DFT results

We ran PBE+D3(BJ) on Cd$_{2}$AsI [P3m1] (remark: doubtful) and found that its G$_{H}$ is 5.26 GPa, its VRH-averaged elastic modulus E is 14.84 GPa, its elastic stiffness c11 is 51.03 GPa, its elastic stiffness c12 is 42.42 GPa, its elastic stiffness c13 is 10.14 GPa and its elastic stiffness c33 is 36.77 GPa.
When WMoSSe$_{3}$ [Pmn2$_{1}$] is calculated with PET-OMat-S+D3(BJ) (machine-learned potential), the G$_{H}$ is 36.14 GPa, the VRH-averaged elastic modulus E is 89.25 GPa and the Poisson's ratio (Voigt–Reuss–Hill average) is 0.235.
We ran SevenNet-l3i5 (machine-learned potential) on CdMnTe$_{2}$ [P312] (remark: not the ground state) and found that its G$_{H}$ is 10.24 GPa, its VRH-averaged elastic modulus E is 28.59 GPa, its elastic stiffness c11 is 65.72 GPa, its elastic stiffness c12 is 42.30 GPa, its elastic stiffness c13 is 33.86 GPa and its elastic stiffness c33 is 60.72 GPa.
We ran PET-OMAD-S (machine-learned potential) on HfSnS$_{4}$ [Imma] and found that its G$_{H}$ is 28.86 GPa and its VRH-averaged elastic modulus E is 70.85 GPa.
When Zn4SeS3 [P-43m] is calculated with Stillinger-Weber (force field), the G$_{H}$ is 31.70 GPa, the VRH-averaged elastic modulus E is 83.97 GPa, the elastic stiffness c11 is 113.5 GPa, the elastic stiffness c12 is 62.85 GPa, the elastic stiffness c44 is 36.80 GPa and the Poisson's ratio (Voigt–Reuss–Hill average) is 0.325.
When K$_{2}$MgCrF$_{6}$ [I4/mmm] is calculated with PET-OMat-S (machine-learned potential), the G$_{H}$ is 32.36 GPa, the VRH-averaged elastic modulus E is 81.90 GPa, the maximum zone-centre phonon frequency ω$_{max}$ of the modelled cell is 499.4 cm-1, the Poisson's ratio (Voigt–Reuss–Hill average) is 0.265, the polycrystalline longitudinal elastic wave velocity v$_{l}$ is 5.722 km s⁻¹ and the isotropic aggregate V$_{S}$ is 3.234 km s⁻¹.
We ran DFT-PBEsol on Cd$_{3}$Hg$_{3}$S$_{3}$TeSe$_{2}$ [P31m] (remark: doubtful) and found that its G$_{H}$ is 13.06 GPa, its VRH-averaged elastic modulus E is 36.18 GPa, its Poisson's ratio (Voigt–Reuss–Hill average) is 0.386, its polycrystalline longitudinal elastic wave velocity v$_{l}$ is 3.264 km s⁻¹, its isotropic aggregate V$_{S}$ is 1.408 km s⁻¹ and its Θ$_{D}$ (elastic) is 156.4 K.
When SnSi$_{3}$Ge$_{3}$C [Cm] is calculated with PET-MAD-S 1.6 (machine-learned potential), the G$_{H}$ is 47.72 GPa, the VRH-averaged elastic modulus E is 120.0 GPa, the maximum zone-centre phonon frequency ω$_{max}$ of the modelled cell is 621.4 cm-1, the Poisson's ratio (Voigt–Reuss–Hill average) is 0.257, the Vickers hardness H$_{V}$ from an empirical formula is 7.205 GPa and the polycrystalline longitudinal elastic wave velocity v$_{l}$ is 5.653 km s⁻¹.
We ran PET-OMat-S (machine-learned potential) on ZrVZn [Imma] and found that its G$_{H}$ is 57.44 GPa, its VRH-averaged elastic modulus E is 147.8 GPa, its maximum zone-centre phonon frequency ω$_{max}$ of the modelled cell is 305.1 cm-1, its Poisson's ratio (Voigt–Reuss–Hill average) is 0.286, its polycrystalline longitudinal elastic wave velocity v$_{l}$ is 5.308 km s⁻¹ and its isotropic aggregate V$_{S}$ is 2.905 km s⁻¹.
In experiments on PbTe (Fm-3m), the shear modulus is 22.6 GPa, the Young's modulus is 54.1 GPa (300 K, from measured sound speeds, ultrasonic pulse-echo), the C11 is 107.95 GPa (single crystal, 303.2 K), the C12 is 7.64 GPa (single crystal, 303.2 K) and the C44 is 13 GPa (302 K, ultrasonic pulse-echo). We ran DFT-PBE on rock-salt PbTe [Fm-3m] and found that its G$_{H}$ is 23.78 GPa, its VRH-averaged elastic modulus E is 59.21 GPa, its elastic stiffness c11 is 104.1 GPa, its elastic stiffness c12 is 6.03 GPa, its elastic stiffness c44 is 13.97 GPa and its maximum zone-centre phonon frequency ω$_{max}$ of the modelled cell is 70.38 cm-1.
Measurements on ZrC (Fm-3m) find a shear modulus of 172 GPa (single crystal, 298 K, carbon-deficient, C/Zr 0.94-0.89), a Young's modulus of 400 GPa (ceramic, typical value), a C11 of 472 GPa (rock salt, single crystal), a C12 of 98.7 GPa (single crystal, 298 K, carbon-deficient, ZrC0.89 to ZrC0.94) and a C44 of 159.3 GPa (single crystal, 298 K, carbon-deficient, ZrC0.89 to ZrC0.94). When cubic zirconium carbide is calculated with MACE-MPA-0 (machine-learned potential), the G$_{H}$ is 187.9 GPa, the VRH-averaged elastic modulus E is 459.7 GPa, the elastic stiffness c11 is 528.3 GPa, the elastic stiffness c12 is 151.6 GPa and the elastic stiffness c44 is 187.5 GPa.
When Sb$_{6}$SeTe$_{8}$ [Cm] is calculated with PBE+D3(BJ), the G$_{H}$ is 24.61 GPa, the VRH-averaged elastic modulus E is 61.10 GPa and the Poisson's ratio (Voigt–Reuss–Hill average) is 0.241.
We ran GFN1-xTB (tight binding) on CuAu-ordered Ga2AsP [P-4m2] and found that its G$_{H}$ is 32.37 GPa, its VRH-averaged elastic modulus E is 82.92 GPa, its maximum zone-centre phonon frequency ω$_{max}$ of the modelled cell is 300.2 cm-1, its excess enthalpy over a mechanical mixture of F$\bar{4}$3m GaAs and F$\bar{4}$3m GaP is -20.54 meV per atom, its Poisson's ratio (Voigt–Reuss–Hill average) is 0.281 and its polycrystalline longitudinal elastic wave velocity v$_{l}$ is 4.915 km s⁻¹.
When Mn$_{6}$MgInC$_{2}$ [Fm$\bar{3}$m] is calculated with PET-OMat-S (machine-learned potential), the G$_{H}$ is 64.55 GPa, the VRH-averaged elastic modulus E is 162.8 GPa, the maximum zone-centre phonon frequency ω$_{max}$ of the modelled cell is 628.0 cm-1, the excess enthalpy over a mechanical mixture of Pm$\bar{3}$m Mn$_{3}$InC and Pm$\bar{3}$m Mn$_{3}$MgC is -5.294 meV per atom, the Poisson's ratio (Voigt–Reuss–Hill average) is 0.261 and the polycrystalline longitudinal elastic wave velocity v$_{l}$ is 5.399 km s⁻¹.
When La$_{2}$SSe$_{2}$ [P$\bar{6}$m2] is calculated with PET-MAD-S 1.6 (machine-learned potential), the G$_{H}$ is 10.01 GPa, the VRH-averaged elastic modulus E is 28.02 GPa, the elastic stiffness c11 is 68.00 GPa, the elastic stiffness c12 is 61.28 GPa, the elastic stiffness c13 is 13.49 GPa and the elastic stiffness c33 is 106.1 GPa.
We ran PET-MAD-S 1.6 (machine-learned potential) on YSc$_{3}$Al$_{2}$N$_{6}$ [Pm] and found that its G$_{H}$ is 95.88 GPa, its VRH-averaged elastic modulus E is 234.9 GPa, its maximum zone-centre phonon frequency ω$_{max}$ of the modelled cell is 751.0 cm-1, its excess enthalpy over a mechanical mixture of P2/m YSc$_{5}$N$_{6}$ and P2/m YAl$_{5}$N$_{6}$ is 77.02 meV per atom, its Poisson's ratio (Voigt–Reuss–Hill average) is 0.225 and its polycrystalline longitudinal elastic wave velocity v$_{l}$ is 7.898 km s⁻¹.